## Be₂CaCS (space group P3m1), biaxial ε_∥ = +1.2%, (0001) plane
SevenNet-l3i5 (machine-learned potential) results
remark: without LO-TO splitting
highest phonon wavenumber at q = 0 (without LO–TO splitting): 841 cm⁻¹

## V₂Tl₄O₇ (space group P3̄m1)
PBE results
hole effective mass (harmonic mean over directions): 0.708 m0

## ordered Cd₀.₅Mg₀.₅SnO₃ (space group R3), biaxial ε_∥ = +2.4%, (112̄0) plane
PBE+D3 results
V/N: 12.8 Å³/atom

## bcc Ba
r2SCAN results
near-Fermi-level density of states (DOS, window half-width ≈ 0.2 eV): 1.237 states/eV per atom
mean magnitude of the group velocity on the Fermi surface: 3.954 10⁵ m/s
isotropic shear modulus μ (Hill approximation): 6.15 GPa
Young's modulus (Voigt–Reuss–Hill average): 14.91 GPa
elastic stiffness coefficient c11: 13.02 GPa
elastic stiffness coefficient c12: 6.47 GPa
experiment: shear modulus = 4.9 GPa (bcc), Young's modulus = 13 GPa (bcc), C11 = 12.6 GPa (single crystal), C12 = 8 GPa (single crystal)

## SnHfZn₂N₄ (space group Pc), +1.5% axial strain in the [010] direction
PBEsol results
electron effective mass: 0.20 m0

## Sc₂H₃P₃O₉ (space group P6₃/m), biaxial ε_∥ = +3.6%, (0001) plane
LDA results
calculated smallest direct gap: 4.363 eV

## BeO (space group F4̄3m)
PBEsol results
remark: without LO-TO splitting
highest phonon wavenumber at q = 0 (without LO–TO splitting): 719 cm⁻¹
experiment: BeO (bromellite, P63mc): highest zone-centre phonon = 1097 cm⁻¹ (Raman)

## ordered Ca₀.₅Sr₀.₅TiO₃ (space group P4/mmm)
PBE results
calculated smallest direct gap: 2.090 eV

## BiTe (space group P-3m1)
GFN1-xTB (tight binding) results
B_0: 72 GPa

## ordered Mg₀.₄Zn₀.₆S₀.₈Se₀.₂ (space group R3m), +4.5% axial strain in the [112̄0] direction
PBE results
average transverse strain: -1.395 %

## ZrWO5 (space group Pmn21), +1.2% biaxial strain in the (010) plane
PBEsol results
distance from O to its farthest first-shell neighbor: 2.083 Å
lattice strain perpendicular to the (010) planes: -0.629 %

## W3MoS4Te4 (space group Pm)
r2SCAN+D3(BJ) results
length of lattice vector a: 5.907 Å
cell length b: 3.338 Å
c lattice constant: 13.55 Å
calculated density: 7.997 g/cm3
average distance from each atom to its closest neighbor: 2.545 Å
β (conventional cell): 91.49 degrees

## Mn₂VCa₄O₁₀ (space group I4/mmm)
r2SCAN results
maximum site-projected spin moment: 3.130 μ_B

## ordered SrZr₀.₂₅Ti₀.₇₅O₃ (space group Pmmm), external pressure of 4 GPa
r2SCAN results
hole effective mass (harmonic mean over directions): 1.278 m0

## ordered W₀.₅Mo₀.₅S₂, nanosheet, in-plane strain: -0.75%, biaxial
HSE06 results
calculated band gap: 2.33 eV

## ordered ZnSn₀.₅Ge₀.₅O₃ (space group R3), biaxial ε_∥ = -3%, (0001) plane
PBE results
lattice strain perpendicular to the (0001) planes: 2.641 %